DFT results

According to PBEsol + Landauer transport, the cobalt-containing Σ = 3 (112)[11̄0] symmetrical tilt boundary in face-centred cubic Cu (substituting for Cu, 1.6 solute atoms per nm²) (remark: the same calculation in r2SCAN missed its lab check on pure metals' clean boundaries; the solute hardly binds there; the solute's site lies off the boundary plane; the functionals differ widely on the added resistance; what a magnetic solute adds depends strongly on the functional; may not be converged) has a spin-up RA product of 0.229 fΩ m² and a spin-down specific resistance of 0.793 fΩ m².